First-principles data

| formula | system | functional | remark | result |
|---|---|---|---|---|
| V_O near the a-HfO2/a-SiO2 interface | 0.8 Å from interface 1 on the amorphous SiO2 side | TASK | one site in one model; a nearby site is lower; a lower state of another sort isn't counted; includes a wider rearrangement of the stack; an unsure charge correction; the same calculation in HSE06 missed its lab check | thermodynamic transition level ε(0/-2) relative to the valence band maximum of amorphous HfO2 4.97 eV |
| V_O with 2 added H near the a-HfO2/a-Al2O3 interface | 0.1 Å from interface 1 on the amorphous Al2O3 side | DFT-HSE06 | one site in one model; one charge is only metastable; the passivant doesn't stay bonded at the defect; the defect moves or rebonds away from this site; a nearby site is lower; a lower state of another sort isn't counted; its depth differs with its charge; this method missed its lab check | thermodynamic transition level ε(+4/+3) relative to the valence band maximum of amorphous HfO2 5.97 eV |